First-principles data

Ti substituting for Si at the (113) twin boundary in C54 TiSi2, 1.4 solute atoms per nm², with a the shortest axis and c the longest
functional: r2SCAN meta-GGA
shortest Ti-Si distance: 2.62 Å
shortest Ti-Ti distance: 2.82 Å
Bader charge of the Ti solute: 1.16 e
expansion normal to the boundary, relative to the clean one: 0.06 Å